Simulation summary

At the RPBE level, H at the Σ11 (113)[1-10] symmetric tilt grain boundary in bcc Mo (1.01 solute atoms per nm²) (remark: the same calculation in r2SCAN missed its lab check) shows an impurity segregation energy at its preferred segregation site, relative to its preferred site in bulk molybdenum (negative if bound) of -0.87 eV.